## CrFe3Te4 (No. 215), -3% equibiaxial strain in (001)
CHGNet 0.3.0 (machine-learned potential) results
V/N: 20.8 Å³ per atom